At the HSE06 + SOC level, holes in Al2O3 [C2/m] shows a Seebeck coefficient S at T = 300 K and doping concentration 1e+18 cm⁻³ of 652 uV/K, a Seebeck coefficient S at T = 300 K and doping concentration 1e+19 cm⁻³ of 454 uV/K, a Seebeck coefficient S at T = 300 K and doping concentration 1e+20 cm⁻³ of 258 uV/K and a Seebeck coefficient S at T = 300 K and doping concentration 1e+21 cm⁻³ of 83 uV/K. At the HSE06 + SOC level, hole transport in lithium fluorosulfonate [C2/m, monoclinic] (remark: The holes are so heavy that they may hop rather than move in bands, which the calculation assumes) shows a Seebeck coefficient S at T = 300 K and doping concentration 1e+18 cm⁻³ of 733 uV/K, a Seebeck coefficient S at T = 300 K and doping concentration 1e+19 cm⁻³ of 534 uV/K, a Seebeck coefficient S at T = 300 K and doping concentration 1e+20 cm⁻³ of 337 uV/K and a Seebeck coefficient S at T = 300 K and doping concentration 1e+21 cm⁻³ of 149 uV/K. According to r2SCAN + SOC, holes in AgCuCdSiTe4 [I-4] (remark: The undoped crystal's own electrons and holes change the coefficient by 10 μV/K or more up to 10¹⁸ per cm³ at 600 K and up to 10¹⁹ at 900 K, and the second set's often at heavier doping and lower temperature too. Those values, of which some even have their sign reversed, hang on the gap, and on giving electrons and holes the same relaxation time. r2SCAN usually makes a gap too narrow. HSE06 gives these bands a gap of 0.96 eV) has a Seebeck coefficient S at T = 300 K and doping concentration 1e+18 cm⁻³ of 446 uV/K, a Seebeck coefficient S at T = 300 K and doping concentration 1e+19 cm⁻³ of 255 uV/K, a Seebeck coefficient S at T = 300 K and doping concentration 1e+20 cm⁻³ of 99 uV/K and a Seebeck coefficient S at T = 300 K and doping concentration 1e+21 cm⁻³ of 38 uV/K. According to HSE06 + SOC, negative charge carriers (e⁻) in PSbSnZn [Cc, monoclinic] has a Seebeck coefficient S at T = 300 K and doping concentration 1e+18 cm⁻³ of -298 uV/K, a Seebeck coefficient S at T = 300 K and doping concentration 1e+19 cm⁻³ of -158 uV/K, a Seebeck coefficient S at T = 300 K and doping concentration 1e+20 cm⁻³ of -84 uV/K and a Seebeck coefficient S at T = 300 K and doping concentration 1e+21 cm⁻³ of -42 uV/K. According to r2SCAN + SOC, holes in ZnGa2Se2S2 [C2] has a Seebeck coefficient S at T = 300 K and doping concentration 1e+18 cm⁻³ of 495 uV/K, a Seebeck coefficient S at T = 300 K and doping concentration 1e+19 cm⁻³ of 303 uV/K, a Seebeck coefficient S at T = 300 K and doping concentration 1e+20 cm⁻³ of 149 uV/K and a Seebeck coefficient S at T = 300 K and doping concentration 1e+21 cm⁻³ of 78 uV/K. At the HSE06 + SOC level, hole transport in Nb2O4Sr [Pbcm, orthorhombic] shows a Seebeck coefficient S at T = 300 K and doping concentration 1e+18 cm⁻³ of 436 uV/K, a Seebeck coefficient S at T = 300 K and doping concentration 1e+19 cm⁻³ of 243 uV/K, a Seebeck coefficient S at T = 300 K and doping concentration 1e+20 cm⁻³ of 88 uV/K and a Seebeck coefficient S at T = 300 K and doping concentration 1e+21 cm⁻³ of 23 uV/K. According to r2SCAN + SOC, hole transport in lithium scandate [I41/amd, tetragonal] has a Seebeck coefficient S at T = 300 K and doping concentration 1e+18 cm⁻³ of 728 uV/K, a Seebeck coefficient S at T = 300 K and doping concentration 1e+19 cm⁻³ of 530 uV/K, a Seebeck coefficient S at T = 300 K and doping concentration 1e+20 cm⁻³ of 334 uV/K and a Seebeck coefficient S at T = 300 K and doping concentration 1e+21 cm⁻³ of 158 uV/K. According to r2SCAN + SOC, negative charge carriers (e⁻) in Ba4SSeTe2 [P2/m, monoclinic] has a Seebeck coefficient S at T = 300 K and doping concentration 1e+18 cm⁻³ of -497 uV/K, a Seebeck coefficient S at T = 300 K and doping concentration 1e+19 cm⁻³ of -301 uV/K, a Seebeck coefficient S at T = 300 K and doping concentration 1e+20 cm⁻³ of -126 uV/K and a Seebeck coefficient S at T = 300 K and doping concentration 1e+21 cm⁻³ of -33 uV/K. According to r2SCAN + SOC, hole transport in AuIrSe2 [R-3m, rhombohedral] (remark: The undoped crystal's own electrons and holes change the coefficient by 10 μV/K or more up to 10¹⁸ per cm³ at 600 K and up to 10¹⁹ at 900 K, and the second set's often at heavier doping and lower temperature too. Those values, of which some even have their sign reversed, hang on the gap, and on giving electrons and holes the same relaxation time. r2SCAN usually makes a gap too narrow. HSE06 gives these bands a gap of 1.40 eV) has a Seebeck coefficient S at T = 300 K and doping concentration 1e+18 cm⁻³ of 627 uV/K, a Seebeck coefficient S at T = 300 K and doping concentration 1e+19 cm⁻³ of 429 uV/K, a Seebeck coefficient S at T = 300 K and doping concentration 1e+20 cm⁻³ of 231 uV/K and a Seebeck coefficient S at T = 300 K and doping concentration 1e+21 cm⁻³ of 59 uV/K. According to r2SCAN + SOC, negative charge carriers (e⁻) in cadmium diarsenide [I4122, tetragonal] (remark: The undoped crystal's own electrons and holes change the coefficient by 10 μV/K or more up to 10¹⁸ per cm³ at 900 K, and the second set's often at heavier doping and lower temperature too. Those values hang on the gap, and on giving electrons and holes the same relaxation time. r2SCAN usually makes a gap too narrow. HSE06 gives these bands a gap of 0.93 eV) has a Seebeck coefficient S at T = 300 K and doping concentration 1e+18 cm⁻³ of -348 uV/K, a Seebeck coefficient S at T = 300 K and doping concentration 1e+19 cm⁻³ of -172 uV/K and a Seebeck coefficient S at T = 300 K and doping concentration 1e+20 cm⁻³ of -59 uV/K. According to r2SCAN + SOC, negative charge carriers (e⁻) in Ag2MgSnTe4 [I-42m, tetragonal] (remark: The undoped crystal's own electrons and holes change the coefficient by 10 μV/K or more up to 10¹⁸ per cm³ at 600 K and up to 10¹⁹ at 900 K, and the second set's often at heavier doping and lower temperature too. Those values hang on the gap, and on giving electrons and holes the same relaxation time. r2SCAN usually makes a gap too narrow. HSE06 gives these bands a gap of 0.64 eV) has a Seebeck coefficient S at T = 300 K and doping concentration 1e+18 cm⁻³ of -198 uV/K, a Seebeck coefficient S at T = 300 K and doping concentration 1e+19 cm⁻³ of -110 uV/K, a Seebeck coefficient S at T = 300 K and doping concentration 1e+20 cm⁻³ of -74 uV/K and a Seebeck coefficient S at T = 300 K and doping concentration 1e+21 cm⁻³ of -28 uV/K. According to HSE06 + SOC, negative charge carriers (e⁻) in Cs3F7Ti [P4/mbm, tetragonal] (remark: The electrons are so heavy that they may hop rather than move in bands, which the calculation assumes) has a Seebeck coefficient S at T = 300 K and doping concentration 1e+18 cm⁻³ of -825 uV/K, a Seebeck coefficient S at T = 300 K and doping concentration 1e+19 cm⁻³ of -627 uV/K, a Seebeck coefficient S at T = 300 K and doping concentration 1e+20 cm⁻³ of -428 uV/K and a Seebeck coefficient S at T = 300 K and doping concentration 1e+21 cm⁻³ of -229 uV/K. At the r2SCAN + SOC level, electrons in La2TeS2 [P-3m1] shows a Seebeck coefficient S at T = 300 K and doping concentration 1e+18 cm⁻³ of -500 uV/K, a Seebeck coefficient S at T = 300 K and doping concentration 1e+19 cm⁻³ of -304 uV/K, a Seebeck coefficient S at T = 300 K and doping concentration 1e+20 cm⁻³ of -129 uV/K and a Seebeck coefficient S at T = 300 K and doping concentration 1e+21 cm⁻³ of -42 uV/K. At the HSE06 + SOC level, hole transport in molybdenum sulfide selenide [P-3m1, trigonal] shows a Seebeck coefficient S at T = 300 K and doping concentration 1e+18 cm⁻³ of 486 uV/K, a Seebeck coefficient S at T = 300 K and doping concentration 1e+19 cm⁻³ of 291 uV/K, a Seebeck coefficient S at T = 300 K and doping concentration 1e+20 cm⁻³ of 118 uV/K and a Seebeck coefficient S at T = 300 K and doping concentration 1e+21 cm⁻³ of 17 uV/K. According to r2SCAN + SOC, hole transport in θ-tantalum nitride (remark: The undoped crystal's own electrons and holes change the coefficient by 10 μV/K or more up to 10¹⁹ per cm³ at 300 K, up to 10²⁰ at 600 K and up to 10²⁰ at 900 K, and the second set's often at heavier doping and lower temperature too. Those values hang on the overlap, and on giving electrons and holes the same relaxation time. r2SCAN can close a real gap. HSE06 gives these bands no gap) has a Seebeck coefficient S at T = 300 K and doping concentration 1e+18 cm⁻³ of 17 uV/K, a Seebeck coefficient S at T = 300 K and doping concentration 1e+19 cm⁻³ of 25 uV/K and a Seebeck coefficient S at T = 300 K and doping concentration 1e+20 cm⁻³ of 40 uV/K. At the HSE06 + SOC level, hole transport in AuMgO2 [Cmmm, orthorhombic] shows a Seebeck coefficient S at T = 300 K and doping concentration 1e+18 cm⁻³ of 390 uV/K, a Seebeck coefficient S at T = 300 K and doping concentration 1e+19 cm⁻³ of 201 uV/K and a Seebeck coefficient S at T = 300 K and doping concentration 1e+20 cm⁻³ of 64 uV/K. At the HSE06 + SOC level, negative charge carriers (e⁻) in N4SrWZn2 [I-42m, tetragonal] shows a Seebeck coefficient S at T = 300 K and doping concentration 1e+18 cm⁻³ of -474 uV/K, a Seebeck coefficient S at T = 300 K and doping concentration 1e+19 cm⁻³ of -281 uV/K, a Seebeck coefficient S at T = 300 K and doping concentration 1e+20 cm⁻³ of -125 uV/K and a Seebeck coefficient S at T = 300 K and doping concentration 1e+21 cm⁻³ of -43 uV/K. At the r2SCAN + SOC level, negative charge carriers (e⁻) in indium sulfide [I41md, tetragonal] shows a Seebeck coefficient S at T = 300 K and doping concentration 1e+18 cm⁻³ of -343 uV/K, a Seebeck coefficient S at T = 300 K and doping concentration 1e+19 cm⁻³ of -160 uV/K and a Seebeck coefficient S at T = 300 K and doping concentration 1e+20 cm⁻³ of -46 uV/K. At the r2SCAN + SOC level, hole transport in Hf3O8Ti [P-1, triclinic] shows a Seebeck coefficient S at T = 300 K and doping concentration 1e+18 cm⁻³ of 690 uV/K, a Seebeck coefficient S at T = 300 K and doping concentration 1e+19 cm⁻³ of 492 uV/K, a Seebeck coefficient S at T = 300 K and doping concentration 1e+20 cm⁻³ of 296 uV/K and a Seebeck coefficient S at T = 300 K and doping concentration 1e+21 cm⁻³ of 112 uV/K. At the HSE06 + SOC level, hole transport in AsF7Zn [Imma, orthorhombic] shows a Seebeck coefficient S at T = 300 K and doping concentration 1e+18 cm⁻³ of 618 uV/K, a Seebeck coefficient S at T = 300 K and doping concentration 1e+19 cm⁻³ of 420 uV/K, a Seebeck coefficient S at T = 300 K and doping concentration 1e+20 cm⁻³ of 231 uV/K and a Seebeck coefficient S at T = 300 K and doping concentration 1e+21 cm⁻³ of 84 uV/K. At the HSE06 + SOC level, negative charge carriers (e⁻) in rubidium hexacyanocobaltate(III) [P21/c, monoclinic] (remark: The electrons are so heavy that they may hop rather than move in bands, which the calculation assumes) shows a Seebeck coefficient S at T = 300 K and doping concentration 1e+18 cm⁻³ of -763 uV/K, a Seebeck coefficient S at T = 300 K and doping concentration 1e+19 cm⁻³ of -564 uV/K, a Seebeck coefficient S at T = 300 K and doping concentration 1e+20 cm⁻³ of -366 uV/K and a Seebeck coefficient S at T = 300 K and doping concentration 1e+21 cm⁻³ of -165 uV/K. At the r2SCAN + SOC level, hole transport in Ca2O2S2Sn [C2/m, monoclinic] shows a Seebeck coefficient S at T = 300 K and doping concentration 1e+18 cm⁻³ of 652 uV/K, a Seebeck coefficient S at T = 300 K and doping concentration 1e+19 cm⁻³ of 454 uV/K, a Seebeck coefficient S at T = 300 K and doping concentration 1e+20 cm⁻³ of 257 uV/K and a Seebeck coefficient S at T = 300 K and doping concentration 1e+21 cm⁻³ of 95 uV/K. At the r2SCAN + SOC level, hole transport in Ba4O6Zr [R-3c, rhombohedral] shows a Seebeck coefficient S at T = 300 K and doping concentration 1e+18 cm⁻³ of 552 uV/K, a Seebeck coefficient S at T = 300 K and doping concentration 1e+19 cm⁻³ of 356 uV/K, a Seebeck coefficient S at T = 300 K and doping concentration 1e+20 cm⁻³ of 178 uV/K and a Seebeck coefficient S at T = 300 K and doping concentration 1e+21 cm⁻³ of 73 uV/K. According to r2SCAN + SOC, negative charge carriers (e⁻) in zinc gallate [Imma, orthorhombic] has a Seebeck coefficient S at T = 300 K and doping concentration 1e+18 cm⁻³ of -318 uV/K, a Seebeck coefficient S at T = 300 K and doping concentration 1e+19 cm⁻³ of -140 uV/K and a Seebeck coefficient S at T = 300 K and doping concentration 1e+20 cm⁻³ of -37 uV/K. At the HSE06 + SOC level, hole transport in hexagonal tungsten disilicide shows a Seebeck coefficient S at T = 300 K and doping concentration 1e+18 cm⁻³ of 492 uV/K, a Seebeck coefficient S at T = 300 K and doping concentration 1e+19 cm⁻³ of 297 uV/K, a Seebeck coefficient S at T = 300 K and doping concentration 1e+20 cm⁻³ of 124 uV/K and a Seebeck coefficient S at T = 300 K and doping concentration 1e+21 cm⁻³ of 43 uV/K. At the r2SCAN + SOC level, negative charge carriers (e⁻) in La3O6Sn [R-3, rhombohedral] shows a Seebeck coefficient S at T = 300 K and doping concentration 1e+18 cm⁻³ of -704 uV/K, a Seebeck coefficient S at T = 300 K and doping concentration 1e+19 cm⁻³ of -506 uV/K, a Seebeck coefficient S at T = 300 K and doping concentration 1e+20 cm⁻³ of -307 uV/K and a Seebeck coefficient S at T = 300 K and doping concentration 1e+21 cm⁻³ of -99 uV/K. At the HSE06 + SOC level, hole transport in AlCaHSi [P3m1, trigonal] shows a Seebeck coefficient S at T = 300 K and doping concentration 1e+18 cm⁻³ of 385 uV/K, a Seebeck coefficient S at T = 300 K and doping concentration 1e+19 cm⁻³ of 198 uV/K and a Seebeck coefficient S at T = 300 K and doping concentration 1e+20 cm⁻³ of 68 uV/K. According to HSE06 + SOC, negative charge carriers (e⁻) in GeS4Tl4 [Cc, monoclinic] has a Seebeck coefficient S at T = 300 K and doping concentration 1e+18 cm⁻³ of -558 uV/K, a Seebeck coefficient S at T = 300 K and doping concentration 1e+19 cm⁻³ of -362 uV/K, a Seebeck coefficient S at T = 300 K and doping concentration 1e+20 cm⁻³ of -185 uV/K and a Seebeck coefficient S at T = 300 K and doping concentration 1e+21 cm⁻³ of -61 uV/K. At the HSE06 + SOC level, hole transport in CuInS3Zr [Cmcm, orthorhombic] shows a Seebeck coefficient S at T = 300 K and doping concentration 1e+18 cm⁻³ of 489 uV/K, a Seebeck coefficient S at T = 300 K and doping concentration 1e+19 cm⁻³ of 293 uV/K, a Seebeck coefficient S at T = 300 K and doping concentration 1e+20 cm⁻³ of 119 uV/K and a Seebeck coefficient S at T = 300 K and doping concentration 1e+21 cm⁻³ of 21 uV/K. According to r2SCAN + SOC, hole transport in AlCCl4CuO [P-1, triclinic] (remark: The holes are so heavy that they may hop rather than move in bands, which the calculation assumes) has a Seebeck coefficient S at T = 300 K and doping concentration 1e+18 cm⁻³ of 765 uV/K, a Seebeck coefficient S at T = 300 K and doping concentration 1e+19 cm⁻³ of 566 uV/K, a Seebeck coefficient S at T = 300 K and doping concentration 1e+20 cm⁻³ of 368 uV/K and a Seebeck coefficient S at T = 300 K and doping concentration 1e+21 cm⁻³ of 166 uV/K. According to r2SCAN + SOC, negative charge carriers (e⁻) in chopinite magnesium phosphate has a Seebeck coefficient S at T = 300 K and doping concentration 1e+18 cm⁻³ of -397 uV/K, a Seebeck coefficient S at T = 300 K and doping concentration 1e+19 cm⁻³ of -207 uV/K and a Seebeck coefficient S at T = 300 K and doping concentration 1e+20 cm⁻³ of -65 uV/K. At the r2SCAN + SOC level, electrons in RbAuBr3 [C2/m] (remark: The undoped crystal's own electrons and holes change the coefficient by 10 μV/K or more up to 10¹⁹ per cm³ at 600 K and up to 10¹⁹ at 900 K, and the second set's often at heavier doping and lower temperature too. Those values hang on the gap, and on giving electrons and holes the same relaxation time. r2SCAN usually makes a gap too narrow. HSE06 gives these bands a gap of 0.76 eV) shows a Seebeck coefficient S at T = 300 K and doping concentration 1e+18 cm⁻³ of -446 uV/K, a Seebeck coefficient S at T = 300 K and doping concentration 1e+19 cm⁻³ of -248 uV/K, a Seebeck coefficient S at T = 300 K and doping concentration 1e+20 cm⁻³ of -69 uV/K and a Seebeck coefficient S at T = 300 K and doping concentration 1e+21 cm⁻³ of -21 uV/K.